Simulation summary

We ran HSE06 hybrid DFT on a neutral gallium vacancy (V_Ga) (site 2 of 3) in orthorhombic Ga3AlP3As in Pmm2, No. 25 (supercell size: 32 atoms, reference: pure elements) (remark: doubtful: it includes the strain energy of another functional's geometry) and found that its defect formation enthalpy ΔHf is 5.19 eV.
We ran SevenNet-0 (machine-learned potential) on a neutral barium vacancy (V_Ba) (site 2 of 2) in hexagonal BaSb in P-62m, No. 189 (36-atom cell, Ba-rich growth conditions) and found that its defect formation enthalpy ΔHf is 3.01 eV.